Tb4FeCr3O12 (P-1), element: Tb by harmonic phonons (r²SCAN+rVV10, with PBEsol+U's Born charges) → one-dimensional root-mean-square displacement of terbium at 0 K from r2SCAN 0.0304 angstrom, one-dimensional root-mean-square displacement of terbium at 298 K from r2SCAN 0.063 angstrom